DFT results

copper (Fm-3m), S replacing Cu at the coherent twin interface with (111) twin plane by r²SCAN (remark: not checked against measurements) -> E<sub>seg</sub> at the site nearest the fault plane, negative for binding -0.073 eV
4H-carborundum, Fe<sub>Si</sub> defect, 4H stacking, Q = +2 e, electron spin 1, hexagonal (h) Si position, defect symmetry ≈ C_3v by PBEsol on HSE06 geometries (remark: may be spin-contaminated) -> integrated spin density summed over all C sites 0.00 electrons, integrated spin density summed over all Fe sites 1.80 electrons, integrated spin density summed over all Si sites 0.20 electrons
gas-phase dissociative ionization e⁻ + AcOEt → CH3CHOC(O)CH3⁺ + H + 2 e⁻, parent molecule: ethyl acetate by r²SCAN-D4//ωB97X-D3(BJ) -> thermochemical onset at 0 K 10.61 eV
a-In–Ga–Zn–O with cation ratio In:Ga:Zn = 1:1:2, O atom (bonded to 1 In, 1 Ga and 2 Zn at 1.85 to 2.21 Å), undefected host, quenched structure no. 1 by HSE06 on r²SCAN geometries (remark: such values missed their lab check; a learned potential made the glass) -> electric quadrupole coupling constant C_Q of the O-17 nucleus 3.74 MHz
near-interfacial V_O defect (neighbor substitution: 2 Hf → 2 La) in the all-amorphous HfO<sub>2</sub>/InGa<sub>3</sub>Zn<sub>2</sub>O<sub>8</sub> heterostructure, at a depth of 0.2 Å in amorphous HfO<sub>2</sub> from interface 1 by HISS (remark: one site in one model; shallow levels aren't counted; includes a wider rearrangement of the stack) -> stable defect charge from VBM to CBM of amorphous InGa<sub>3</sub>Zn<sub>2</sub>O<sub>8</sub> 0.00 e
gas-phase ligand exchange between BCl<sub>3</sub> and Si<sub>2</sub>H<sub>6</sub> to form BHCl<sub>2</sub> and SiH<sub>3</sub>SiH<sub>2</sub>Cl by transition-state theory with Eckart tunneling on CCSD(T)//ωB97X-D3(BJ) (remark: not checked against measurements) -> log10(k<sub>∞</sub>/cm³ molecule⁻¹ s⁻¹) at 100 °C -28.7, log10(k<sub>∞</sub>/cm³ molecule⁻¹ s⁻¹) at 200 °C -25.5, log10(k<sub>∞</sub>/cm³ molecule⁻¹ s⁻¹) at 300 °C -23.5, log10(k<sub>∞</sub>/cm³ molecule⁻¹ s⁻¹) at 400 °C -22.0
clean ruthenium (0001) surface, HfI4 adsorbed on a full inhibitor layer of butanal (bound by butanal → C4H7O* + ½ H2; 3.8 per nm²), 1.57 nm² supercell by transition-state theory on optB88-vdW//r²SCAN+rVV10 (remark: not checked against measurements; it binds more strongly between the inhibitors; with estimated vibrations) -> E<sub>a</sub>(molecular desorption, 250 °C) in the Arrhenius rate law 0.63 eV, decadic logarithm of the molecular desorption rate constant in s⁻¹ at 150 °C 10.2, decadic logarithm of the molecular desorption rate constant in s⁻¹ at 250 °C 11.7, decadic logarithm of the molecular desorption rate constant in s⁻¹ at 350 °C 12.6
amorphous InGaZnO<sub>4</sub> with one added Cu atom, defect charge +2, ensemble average over cells by r²SCAN+rVV10 on r²SCAN geometries (remark: not checked against measurements; a learned potential made the glass; a saddle is unconfirmed) -> diffusion barrier for 10 Å of travel starting at the global-minimum site 2.19 eV
acac* → CH<sub>3</sub>C(O)CHC(CH<sub>2</sub>)O* + H* on Co/Si-terminated CoSi(100), acac: acetylacetonate by harmonic transition-state theory on RPBE//rev-vdW-DF2 -> log10 of the forward rate constant in s⁻¹ at 200 °C 6.3, log10 of the forward rate constant in s⁻¹ at 300 °C 7.4, log10 of the forward rate constant in s⁻¹ at 400 °C 8.2, lg(k<sub>rev</sub>/s⁻¹) at 300 °C, site-normalised, unit coverages 8.2
Mo(110) with one in four surface atoms substituted by Ga by GGA-PBEsol (remark: the added element's arrangement is assumed) -> electron work function 4.58 eV
α-quartz silicon(IV) oxide, Ge<sub>Si</sub>-C<sub>O</sub>, charge -2, atom: C with 2 Si at 1.75 to 1.79 Å and 1 Ge at 1.81 Å, part of the defect by r²SCAN -> QTAIM atomic charge of C in the ground state -2.33 e
hydroxylated anatase TiO<sub>2</sub>(001) (4.7 terminal OH nm⁻²), reaction O-H* + InMe3 → O-InMe2* + CH4 (first ligand exchange), 1.28 nm² surface cell by ωB97M-V//r²SCAN+rVV10 (remark: r2SCAN+rVV10 missed its lab check on barriers) -> activation energy from the adsorbed state 0.65 eV, energy of the transition state above the separated reactants -0.32 eV
a-InGaZnO<sub>4</sub> at a low density of 4.75 g/cm³, Zn atom (bonded to 4 O; 2.88 Å from the defect) at interstitial H (charge -1; as H on metal; nearest metals Zn at 1.7 Å, In at 2.1 Å, Zn at 2.9 Å, In at 2.9 Å and Ga at 3.3 Å) by HSE06 on r²SCAN geometries (remark: such values missed their lab check; a learned potential made the glass; usually not the lowest form at this charge) -> ⁶⁷Zn NMR quadrupolar coupling parameter C_Q 30.3 MHz
the gas-phase dissociation ZrCl2(OtBu)⁻ → ZrCl2 + OtBu⁻ by ωB97M-V//ωB97X-D3(BJ) (remark: not checked against measurements) -> fragmentation energy at 0 K 4.57 eV
beta-trisilicon tetranitride (P6<sub>3</sub>/m), Al<sub>Si</sub> defect, 1×10²⁰ cm⁻³ of defects in the -1 charge state, neglecting phonon-carrier scattering by r²SCAN + T-matrix and Boltzmann transport (remark: this method missed its lab check on dopants that give free carriers; the defect's scattering is probably a little low; this method makes the pure crystal's conductivity far too high) -> κ<sub>lat</sub> perpendicular to c at 300 K 119 W/mK, lattice thermal conductivity along the c axis at 300 K 254 W/mK
gaseous GeMe3(iPr) by PBE0-D3(BJ) -> electric dipole moment 0.13 D, HOMO level -7.28 eV, theoretical HOMO–LUMO gap 7.02 eV, zero-point vibrational energy 533.5 kJ/mol, standard entropy S° at 298 K 449 J/(mol K), wavenumber of the strongest IR-active mode in the harmonic approximation 835 cm^-1
CH<sub>3</sub>O/θ-CuAl<sub>2</sub>(001), Al-terminated surface, surface cell area 1.46 nm² by r²SCAN+rVV10//rev-vdW-DF2 (remark: not checked against measurements; the surface itself rearranges) -> average formation energy ΔE<sub>form</sub> per adsorbed species at 5.5 adsorbates/nm², with gaseous CH<sub>4</sub>, H<sub>2</sub>O and H<sub>2</sub> as references -0.40 eV, average formation energy ΔE<sub>form</sub> per adsorbed species at 8.2 adsorbates/nm², with gaseous CH<sub>4</sub>, H<sub>2</sub>O and H<sub>2</sub> as references -0.37 eV
a-Ga-Zn-O (cation ratio Ga:Zn = 5:1), Ga atom (neighbours O at 1.87, 1.87, 1.94 and 1.95 Å; H at 1.68 Å; nearest metal Ga at 2.83 Å; 1.68 Å from the defect) at an O vacancy holding two H (charge 0; as two H on metals; the missing O was bonded to 2 Ga and 2 Zn; nearest metals Zn at 1.8 Å, Ga at 2.0 Å, Ga at 2.1 Å, Zn at 2.3 Å and Ga at 3.3 Å) by HSE06 ΔSCF on r²SCAN geometries (remark: not checked against measurements; a learned potential made the glass) -> core-electron binding energy shift ΔCEBE of Ga 2p from the Ga mean in the defect-free film -0.22 eV
reaction TiCl4* + Si* → TiCl3* + SiCl* on Si-terminated C54-TiSi2(111) precovered with 8.8 Si per nm², surface cell area 1.36 nm² by rev-vdW-DF2 (remark: this method missed its lab check on clean surfaces' barriers; the barrier may be too low, as DFT didn't follow the whole path; DFT didn't follow the whole path) -> activation barrier with respect to the separately adsorbed reactants 0.14 eV
Si0.5Ge0.5(100)-(2×1), with one H on each dimer atom, band of the bend of GeH bonded to Ge and two Si (2 modes per cell) at the reacting site after the step Si-H* + MoO2Cl2 → Si-MoO2Cl* + HCl, 1.2 nm² cell by rev-vdW-DF2 (remark: not checked against measurements; one random arrangement of the alloy; the product may have lower forms) -> IR intensity per cell from the dynamic dipole normal to the surface 0.5 km/mol
gallium mononitride, F<sub>N</sub>-Al<sub>Ga</sub>, lowest-energy configuration for each charge state by HSE06 (remark: its two charges lie on unlike sites or axes; not checked against measurements) -> thermodynamic transition level ε(+2/0) relative to the valence band maximum at a hydrostatic volumetric strain of -1.5% 2.566 eV, thermodynamic transition level ε(+2/0) relative to the valence band maximum at a hydrostatic volumetric strain of +1.5% 2.595 eV, CTL (+2/0) referenced to the valence band edge, +2% in-plane biaxial strain on (001) 2.616 eV, (+2/0) charge transition level above the VBM at -1% strain under uniaxial stress along [100], most favorable defect orientation 2.469 eV, (+2/0) charge transition level above the VBM at +1% strain under uniaxial stress along [100], most favorable defect orientation 2.557 eV
polar Pca2₁ Hf<sub>0.5</sub>Zr<sub>0.5</sub>O<sub>2</sub> containing Ba on 3.12% of cation sites together with compensating O-site vacancies on 1.56% of O sites, (001) film, +2% biaxial strain, Zr<sub>16</sub>Hf<sub>15</sub>BaO<sub>63</sub> SQS cell, single domain, axis 1 = long axis, axis 3 ∥ P (fluorite reference) by r²SCAN+rVV10 (remark: not checked against measurements) -> stiffness tensor element c<sub>11</sub> 239 GPa, stiffness tensor element c<sub>22</sub> 339 GPa, stiffness tensor element c<sub>33</sub> 335 GPa, stiffness tensor element c<sub>23</sub> 100 GPa, stiffness tensor element c<sub>13</sub> 65 GPa, stiffness tensor element c<sub>12</sub> 67 GPa
gas-phase reaction CaEt2 → CaHEt + C2H4 by transition-state theory on r²SCAN-D4//PBE0-D3(BJ) (remark: not checked against measurements; the saddle lies below the separated products) -> log10(k∞/s⁻¹) at 200 °C 5.5, log10(k∞/s⁻¹) at 300 °C 6.9, log10(k∞/s⁻¹) at 400 °C 7.9
gas-phase ligand exchange between WCl<sub>5</sub> and SiH<sub>2</sub>I<sub>2</sub> to form WCl<sub>4</sub>I and SiH<sub>2</sub>ClI by ωB97X-D3(BJ) -> activation entropy at 298 K and 1 bar relative to the separated reactants on the doublet surface -184.7 J/(mol K), ΔZPVE from the separated reactants to the doublet TS 3.5 kJ/mol
indium mononitride, Sb<sub>In</sub> defect, 1×10²⁰ cm⁻³ of defects in the +2 charge state, neglecting phonon-carrier scattering by HSE06 (partly with r²SCAN force constants) + T-matrix and Boltzmann transport (remark: the same calculation in r2SCAN missed its lab check on dopants that give free carriers; the defect's scattering is probably a little low) -> κ<sub>lat</sub> perpendicular to c at 300 K 85.2 W/mK, lattice thermal conductivity along the c axis at 300 K 88.1 W/mK
amorphous Al2O3 on amorphous In3GaZn2O8, In atom (bonded to 6 O at 2.12 to 2.28 Å; 6.6 Å into the amorphous In3GaZn2O8 from the interface) in a stack by HSE06 (remark: one small model of the interface) -> ground-state IAO charge of In 1.17 e
Si(100)-2×1 with the dangling bond of every dimer atom saturated by one F, etch step (*O)2(*SiF)SiF + HF(g) → (*O)(*SiF)SiF2 + *OH (HF breaking the Si-O back bond; O inserted in two of its back bonds), 1.18 nm² surface cell by rev-vdW-DF2//r²SCAN+rVV10 (remark: r2SCAN+rVV10 missed its lab check on barriers) -> activation energy from the adsorbed state 0.74 eV, ΔE<sub>TS</sub> vs. isolated reactants 0.44 eV, back-reaction barrier 1.02 eV, largest energy rise from any state to a later one on the reaction profile (overall barrier) 0.74 eV
polar orthorhombic (Pca21) Hf0.5Zr0.5O2 with Ca on 3.12% of the cation sites and compensating vacancies on 1.56% of the O sites, (001) film at +2% biaxial strain, one quasi-random Zr16Hf15CaO63 cell, uniform polarization reversal through the tetragonal structure by r²SCAN+rVV10 (remark: the tetragonal structure is no minimum here, so the path may pass by others) -> saddle-point volume per cation site 34.65 Å^3, theoretical band gap E<sub>g</sub> (at the transition state) 4.26 eV
unsupported (100) nanosheet comprising 6 cationic layers of orthorhombic Pca21-HfO<sub>2</sub>, bulk P ∥ c, 2×1 cell, adsorbate-free by r²SCAN+rVV10 (remark: not checked against measurements; the k-mesh can miss a band edge) -> energy from the valence band maximum to the vacuum level (average of both surfaces) 7.67 eV, electron affinity referenced to the mean vacuum level of the two surfaces 3.37 eV, theoretical band gap E<sub>g</sub> (counting any surface states) 4.29 eV
a-In–Ga–Zn–O with cation ratio In:Ga:Zn = 1:4:1, metal with a share of the trapped electrons at interstitial H (charge -1; with two electrons trapped on metals) by HSE06 ΔSCF on r²SCAN geometries (remark: not checked against measurements; a learned potential made the glass; without the cell's charged background, about 0.2 eV higher per unit of positive charge; some sites may ionize in a larger cell; most sites include a lasting rearrangement of the glass; most sites are probably less stable than at charge +1) -> site-averaged In 3d CLS (9 In sites, site BE minus mean In BE in the defect-free film) -0.55 eV, In 3d XPS binding-energy shift from the element's average in the defect-free film (lowest of 9 sites occupied by In) -0.99 eV, maximum ΔE<sub>B</sub>(In 3d) over 9 In-occupied sites, referenced to the mean for In in the defect-free film -0.08 eV
unsupported (111) nanosheet comprising 5 cationic layers of orthorhombic Pca21-ZrO<sub>2</sub>, polar direction c, 46 Å² surface cell with 1 H⁺ attached to the negative face and 1 OH⁻ to the positive face by r²SCAN+rVV10 (remark: not checked against measurements) -> mean d(M–O_2c) at the P⁺ surface 2.03 Å, mean Bader charge q<sub>B</sub> of μ_2-O at the surface on the positive side of the polarization -1.28 e, mean d(M–O_3c) at the P⁺ surface 2.18 Å, mean Bader charge q<sub>B</sub> of μ_3-O at the surface on the positive side of the polarization -1.33 e, mean d(M–O_4c) at the P⁺ surface 2.20 Å, mean Bader charge q<sub>B</sub> of μ_4-O at the surface on the positive side of the polarization -1.35 e
wurtzite GaN with Lu on 8.33% of the cation sites, (0001) film at -2% biaxial strain, one quasi-random Ga44Lu4N48 cell, uniform polarization reversal through the layered hexagonal structure by r²SCAN+rVV10 -> saddle-point volume per cation site 24.07 Å^3, c/a (TS) 1.767, theoretical band gap E<sub>g</sub> (at the transition state) 2.14 eV